Q: What does PBEsol give for TiGa6 (P63/mmc)?
A: The near-Fermi-level density of states (DOS, window half-width ≈ 0.4 eV) is 0.400 states/eV per atom.

Q: What does PBEsol give for Sn substituting for Ga (14-fold site) in YPd4Ga8 (I4/mmm) (12.5% Sn)?
A: The near-Fermi-level density of states (DOS, window half-width ≈ 0.4 eV) is 0.343 states/eV per atom.

Q: What does HSE06 give for tin incorporated on the zinc sublattice in AlZnY2 (Amm2, orthorhombic) (site fraction 1/6)?
A: The near-Fermi-level density of states (DOS, window half-width ≈ 0.4 eV) is 0.692 states/eV per atom.

Q: What does PBEsol give for nitrogen incorporated on the carbon sublattice (next to 5 Nb and 1 Ti) in WNb2TiC2 (Pm, monoclinic) (site fraction 1/8)?
A: The near-Fermi-level density of states (DOS, window half-width ≈ 0.4 eV) is 0.481 states/eV per atom.

Task: estimate the WC result for calcium incorporated on the barium sublattice in Zn4LaBa (P6/mmm, hexagonal) (25% Ca-doped).
Answer: near-Fermi-level density of states (DOS, window half-width ≈ 0.4 eV) 0.720 states/eV per atom

Task: estimate the AM05 result for a neutral Ni vacancy (site 1 of 2) in Ti6Ni7Al16 (Fm-3m) (29-atom cell).
Answer: near-Fermi-level density of states (DOS, window half-width ≈ 0.4 eV) 0.498 states/eV per atom

Q: What does r²SCAN+SOC give for hafnium incorporated on the lanthanum sublattice in Ru2LaSrGe2 (P4mm, tetragonal) (site fraction 1/4)?
A: The near-Fermi-level density of states (DOS, window half-width ≈ 0.4 eV) is 0.603 states/eV per atom.

Task: estimate the HSE06 result for a neutral B vacancy (3-fold site) in Mn3AlB4 (Pmmm) (32-atom cell).
Answer: near-Fermi-level density of states (DOS, window half-width ≈ 0.4 eV) 0.233 states/eV per atom, spin polarisation in the vicinity of the Fermi level -32.36 %, total spin moment per cell 30.9 Bohr magnetons and largest on-site spin moment 2.805 Bohr magnetons